Simulation summary

With DFT-r2SCAN, we obtain for bromine incorporated on the oxygen sublattice (1-fold site) in BaTiV$_2$O$_8$ (P$\bar{3}$m1, No. 164) (sublattice concentration 1/24) a substitution energy of 1.99 eV.

With r2SCAN+rVV10, we obtain for Cr substituting for Mn in Zr2VMnGe2 (P-4m2) (1 in 4) (remark: doubtful: it includes the strain energy of another functional's geometry) a substitution energy of 0.31 eV.

Calculations on phosphorus incorporated on the oxygen sublattice in RaB$_2$SnO$_6$ (R$\bar{3}$, No. 148) (sublattice concentration 1/18) with DFT-HSE06 yield a substitution energy of 6.24 eV.

Calculations on titanium incorporated on the tantalum sublattice (site 1 of 4) in Ta$_5$Nb$_2$MoC$_8$ (C2/m, No. 12) (sublattice concentration 1/10) with PET-OMat-S (machine-learned potential) yield a substitution energy of -0.80 eV.

With DFT-PBEsol, we obtain for oxygen incorporated on the phosphorus sublattice (9-fold site) in CaRu$_6$P$_4$ (P$\bar{6}$m2, No. 187) (sublattice concentration 1/12) a substitution energy of 4.20 eV.

With r2SCAN+D3(BJ)-ATM, we obtain for niobium incorporated on the copper sublattice in L12 PdCu$_3$ (sublattice concentration 1/24) a substitution energy of -0.01 eV.

With DFT-HSE06, we obtain for phosphorus incorporated on the tellurium sublattice (site 5 of 5) in Cd$_4$Hg$_2$SeTe$_5$ (P3m1, No. 156) (sublattice concentration 1/15) (remark: doubtful: it includes the strain energy of another functional's geometry) a substitution energy of 1.63 eV.

With r2SCAN-L, we obtain for antimony incorporated on the tin sublattice in L12 Pt$_3$Sn (Pm$\bar{3}$m, No. 221) (sublattice concentration 1/8) (remark: doubtful: it includes the strain energy of another functional's geometry) a substitution energy of 0.98 eV.